According to rev-vdW-DF2, an ordered monolayer of the sulfonic acid C12H26O3S (R-SO3H → RSO3* + ½ H2, R = dodecyl) on Cu(111) (clean surface) (5.21 molecules/nm², 2 per cell) (remark: this kind of calculation missed its lab check; such tilts were far too large) has an average angle between the molecular tails and the surface normal of 29 degrees.
According to r2SCAN+rVV10, a surface O atom (bonded to 2 Zr, and to Si of the adsorbate; 0.1 Å above the adsorbate-free surface's top heavy atom) beside reacted SiH2Cl2 (split into ClH2Si (on O and Zr) and Cl (on Zr)) on clean m-ZrO2(-111) (at a coverage of 0.75/nm²) (remark: other products may be lower) has a length of the shortest oxygen–zirconium bond of 2.16 Å, a maximum O–Zr bond length of 2.27 Å and a bond length between surface O and adsorbate Si of 1.62 Å.
According to transition-state theory on ωB97M-V//r2SCAN+rVV10 with a CCSD(T) cluster correction, the reaction N-SiH2Cl* + NH3 → N-SiH2(NH2)* + HCl (co-reactant's ligand exchange; following N-H* + SiH2Cl2 → N-SiH2Cl* + HCl; the grafted Si is bonded to one NH of the surface) on β-Si3N4(0001) with 6.0 NH2 and 6.0 NH per nm² (1.50 nm² cell) (remark: r2SCAN+rVV10 missed its lab check on barriers; the products lie above the transition state) has a common logarithm of the barrier-crossing frequency per free site, in s⁻¹, from the gas at 1 Torr and 100 °C of -2.3, a common logarithm of the barrier-crossing frequency per free site, in s⁻¹, from the gas at 1 Torr and 200 °C of -1.3, a common logarithm of the barrier-crossing frequency per free site, in s⁻¹, from the gas at 1 Torr and 300 °C of -0.7, a common logarithm of the barrier-crossing frequency per free site, in s⁻¹, from the gas at 1 Torr and 400 °C of -0.3, a log10 of the rate constant in s⁻¹ from the adsorbed state at 100 °C of 4.5 and a log10 of the rate constant in s⁻¹ from the adsorbed state at 200 °C of 6.0.
At the ωB97X-D3(BJ) level, gaseous Mo(C2H4)(CO)4⁻ (doublet, anion of: tetracarbonyl(ethylene)molybdenum) shows a q_Hirshfeld(Mo) of 0.19 e, a stockholder (Hirshfeld) charge on the coordinated ethene of -0.28 e, a lowest carbonyl ligand Hirshfeld charge q(CO) of -0.26 e, a highest sum of the C and O Hirshfeld charges within one carbonyl ligand of -0.20 e, a spin population (Hirshfeld) of the molybdenum atom of 0.33 and a Hirshfeld spin population on the ethylene ligand of 0.21.
At the optB88-vdW//rev-vdW-DF2 level, the reaction Si2H6* → SiH3SiH2* + H* on Si-terminated CoSi2(111) precovered with 5.4 SiCl per nm² (periodic surface cell of 1.12 square nanometres) (remark: not checked against measurements) shows an energy of reaction with all species adsorbed separately of -0.41 eV.
At the r2SCAN with semicore states level, a Ga atom (bonded to 4 O at 1.87 to 1.98 Å) in a-In–Ga–Zn–O with cation ratio In:Ga:Zn = 4:1:1 (pristine, quenched model 1) (remark: such values missed their lab check; a learned potential made the glass) shows a ⁷¹Ga quadrupolar coupling constant C_Q of -30.0 MHz.
According to harmonic transition-state theory on rev-vdW-DF2, loss of one H atom from adsorbed CHNH2 to the surface, forming CHNH* and H*, on Al-terminated RuAl(100) (remark: this method missed its lab check on barriers) has a decadic logarithm of the forward rate coefficient in s⁻¹ at 200 °C of 6.0, a decadic logarithm of the forward rate coefficient in s⁻¹ at 300 °C of 7.3, a decadic logarithm of the forward rate coefficient in s⁻¹ at 400 °C of 8.2 and a log10 of the site-normalized backward rate constant in s⁻¹ at unit coverages, 300 °C of 1.2.
At the r2SCAN level, a substitutional Bi atom next to a substitutional C atom in Si (charge -1, Cs but nearly C3v symmetry, local vibrational mode: the highest of 2) shows a Δω_harm (¹²C→¹³C at defect C) of -24.0 cm⁻¹.